{"formula": "delafossite CoPdO2", "case": "rhodium substituting for palladium (RhPd), 14.3% Rh", "xc": "DFT-LDA", "near-Fermi-level density of states (DOS, window half-width ≈ 0.4 eV) [states/eV per atom]": 0.439}
{"formula": "Ca2CoCuN2", "sg": "Pmmm", "case": "Ni substituting for Co, 1 in 4", "xc": "DFT (PBEsol)", "remark": "doubtful: the moment doesn't fit the electron count, so bands are partly filled on this k-mesh", "near-Fermi-level density of states (DOS, window half-width ≈ 0.4 eV) [states/eV per atom]": 0.386, "spin polarisation in the vicinity of the Fermi level [%]": -1.49, "net spin magnetization integrated over the cell [μ_B]": 0.533, "maximum local spin moment [μ_B]": 0.790}
{"formula": "NiHf2As", "sg": "#11", "xc": "optB88-vdW", "near-Fermi-level density of states (DOS, window half-width ≈ 0.4 eV) [states/eV per atom]": 0.678}
{"formula": "Ta2AgF12", "sg": "P-1", "xc": "SG4", "near-Fermi-level density of states (DOS, window half-width ≈ 0.4 eV) [states/eV per atom]": 0.223}
{"formula": "Ni2Ir8V", "sg": "#2", "case": "palladium substituting for iridium (Pd_Ir) (site 4 of 4), 1 in 24", "xc": "HSE12", "near-Fermi-level density of states (DOS, window half-width ≈ 0.4 eV) [states/eV per atom]": 0.601}
{"formula": "Cu3Pd13", "sg": "#38", "case": "neutral copper-site vacancy (VCu) (next to 1 Cu and 11 Pd), 32-atom cell", "xc": "r²SCAN+D3(BJ)", "near-Fermi-level density of states (DOS, window half-width ≈ 0.4 eV) [states/eV per atom]": 1.384}
{"formula": "MnSc3Mg2S8", "sg": "#166", "case": "sodium substituting for magnesium (NaMg), 1 in 4", "xc": "r²SCAN+rVV10", "near-Fermi-level density of states (DOS, window half-width ≈ 0.4 eV) [states/eV per atom]": 0.099, "spin polarisation in the vicinity of the Fermi level [%]": 94.11, "net spin magnetization integrated over the cell [μ_B]": 7, "maximum local spin moment [μ_B]": 3.904}
{"formula": "Nb3WCr8", "sg": "P3m1", "case": "Zr substituting for Nb (next to 12 Cr, 3 Nb and 1 W), 1 in 9", "xc": "r2SCAN meta-GGA", "near-Fermi-level density of states (DOS, window half-width ≈ 0.4 eV) [states/eV per atom]": 1.053}
{"formula": "Pd2CaGeSi", "sg": "#107", "case": "tin substituting for silicon (SnSi), 1 in 5", "xc": "r2SCAN meta-GGA", "near-Fermi-level density of states (DOS, window half-width ≈ 0.4 eV) [states/eV per atom]": 0.479}
{"formula": "ordered PtSSe0.8Te0.2", "sg": "#156", "case": "neutral oxygen in an interstitial position (O_i), 45-atom cell", "xc": "DFT (PBEsol)", "near-Fermi-level density of states (DOS, window half-width ≈ 0.4 eV) [states/eV per atom]": 0.253}
{"formula": "ZnYIn", "sg": "#189", "xc": "r2SCAN meta-GGA", "near-Fermi-level density of states (DOS, window half-width ≈ 0.4 eV) [states/eV per atom]": 0.388}
{"formula": "Ti12NiAl3", "sg": "P4/mmm", "xc": "HISS", "near-Fermi-level density of states (DOS, window half-width ≈ 0.4 eV) [states/eV per atom]": 0.783}
{"formula": "InRh3", "sg": "#139", "case": "germanium substituting for indium (GeIn), 1 in 8", "xc": "DFT (PBEsol)", "near-Fermi-level density of states (DOS, window half-width ≈ 0.4 eV) [states/eV per atom]": 1.022}
{"formula": "infinite-layer CuCaO2", "case": "nickel substituting for copper (NiCu), 1 in 8", "xc": "r2SCAN meta-GGA", "remark": "doubtful: the cells may be in different spin or electronic states, so their differences needn't come from the stated change", "near-Fermi-level density of states (DOS, window half-width ≈ 0.4 eV) [states/eV per atom]": 0.166}
{"formula": "NbAsSe5", "sg": "P21/m", "xc": "rev-vdW-DF2", "near-Fermi-level density of states (DOS, window half-width ≈ 0.4 eV) [states/eV per atom]": 0.310}
{"formula": "ScZrRuFe", "sg": "F-43m", "xc": "SOGGA", "remark": "doubtful", "near-Fermi-level density of states (DOS, window half-width ≈ 0.4 eV) [states/eV per atom]": 0.985}
{"formula": "Pt3IrLa2Si4", "sg": "#115", "case": "neutral carbon in an interstitial position (C_i), 40-atom cell", "xc": "DFT (PBEsol)", "near-Fermi-level density of states (DOS, window half-width ≈ 0.4 eV) [states/eV per atom]": 0.451}
{"formula": "ZnRh2B", "sg": "#11", "case": "neutral antisite rhodium on the zinc sublattice (RhZn), 32-atom cell", "xc": "r2SCAN meta-GGA", "near-Fermi-level density of states (DOS, window half-width ≈ 0.4 eV) [states/eV per atom]": 0.429}
{"formula": "Y3Cu2Ga9", "sg": "C2/m", "case": "Pb substituting for Ga (6-fold site), 1 in 18", "xc": "HSE06 hybrid DFT", "near-Fermi-level density of states (DOS, window half-width ≈ 0.4 eV) [states/eV per atom]": 0.254}
{"formula": "L12 Pd3Mn", "xc": "HSE06 hybrid DFT", "near-Fermi-level density of states (DOS, window half-width ≈ 0.4 eV) [states/eV per atom]": 0.489, "spin polarisation in the vicinity of the Fermi level [%]": -54.41, "maximum local spin moment [μ_B]": 4.447, "experiment": "Pd3Mn (long-period Cu3Au-type superlattice, I4/mmm): ordered moment = 4.1 μB (powder, for Mn, neutron diffraction)"}
{"formula": "CaF2-type NiSi2", "xc": "HSE06 hybrid DFT", "near-Fermi-level density of states (DOS, window half-width ≈ 0.4 eV) [states/eV per atom]": 0.236}
{"formula": "Ni6BSn2", "sg": "Fm-3m", "case": "neutral B-on-Ni antisite, 36-atom cell", "xc": "HSE06 hybrid DFT", "near-Fermi-level density of states (DOS, window half-width ≈ 0.4 eV) [states/eV per atom]": 0.377}
{"formula": "Ga3AgAu4La2", "sg": "#21", "case": "lithium substituting for gold (LiAu) (site 2 of 3), 1 in 12", "xc": "r2SCAN meta-GGA", "near-Fermi-level density of states (DOS, window half-width ≈ 0.4 eV) [states/eV per atom]": 0.550}
{"formula": "Al5Ga3N7As", "sg": "#8", "xc": "mBEEF", "near-Fermi-level density of states (DOS, window half-width ≈ 0.4 eV) [states/eV per atom]": 0.026}